Compound; System; Theory; Remark; Edge a of its 12-atom cell [Å]; Edge b of its 12-atom cell [Å]; Edge c of its 12-atom cell [Å]
bulk ferroelectric Hf0.5Zr0.5O2 (Pca2_1); ordered alloy, stress-free; r2SCAN+rVV10; not checked against measurements; 5.245; 5.035; 5.057
bulk wurtzite Al0.67Sc0.33N; ordered alloy with zigzag chains of the rarer cation, at +2% biaxial strain in its (0001) plane; r2SCAN+rVV10; not checked against measurements; 5.749; 5.770; 4.833